compound, system, theory, remark, "change in adsorbate binding energy from the clean surface (positive = weakened, negative = strengthened) [eV]"
chemisorbed I atom on acac-modified Ru(0001) (ligand density 2.5 nm⁻²), "1.59 nm² cell, acac: acetylacetonate", r²SCAN+rVV10//rev-vdW-DF2, the same calculation in rev-vdW-DF2 missed its lab check on clean surfaces; the clean surface's cell may differ in width, 0.33
NO adsorbate on Ir(111) precovered with ethylcyclopentadienyl at an areal density of 1.9 nm⁻², 1.61 nm² of surface per periodic cell, optB88-vdW//rev-vdW-DF2, the same calculation in rev-vdW-DF2 missed its lab check on clean surfaces; the layer rearranges into a lower form than its reference; the clean surface's cell may differ in width, -0.10
OH(ads) on Rh(211) (1.7 CH3C5H4/nm² preadsorbed), 1.78 nm² of surface per periodic cell, rev-vdW-DF2, this method missed its lab check on clean surfaces; the layer has a lower arrangement that the search missed; the clean surface's cell may differ in width, -0.04
MoO2(acac)2 adsorbed on Mo(321) precovered with 1.2 acac per nm², "1.67 nm² cell, acac: acetylacetonate", rev-vdW-DF2, this method missed its lab check on clean surfaces; an adsorbed state may be short-lived, 1.00